crystal, symmetry, method, remark, conduction-band effective mass [m_0]
Ba2Mg2Te3Se, Pm, r²SCAN, doubtful, 0.59
CdZn4S4Te, R3m, AM05, -, 0.14
Na3LiCl3Br, P4/mmm, LDA, -, 0.37
CsPbBiCl6, P312, PBEsol+D3(BJ), -, 0.80
CdAs2PbO6, R3, r²SCAN, -, 0.56
CdAl4P4Se, R3m, LDA, -, 0.34
Zn2HfO4, C2/m, LDA, -, 0.34
BaSr2SiO5, Fmmm, PBEsol, doubtful: two programs disagree under PBEsol, 1.18
HgZn5S3Se3, P3m1, PBEsol, -, 0.10
Tl2SCl6, Immm, r²SCAN, doubtful, 0.56
AsOBr, P4/nmm, LDA, -, 0.22
Sr2H4SeS3, Cm, r2SCAN+D3(BJ), doubtful, 0.62
HfGeO4, I41/amd, MGGAC, -, 0.48
MgMn2O8, P-3m1, optB88-vdW, -, 2.85
BaZnS2O8, R-3, HSE06, -, 0.51
CsLiPtF6, P312, r²SCAN, doubtful, 4.99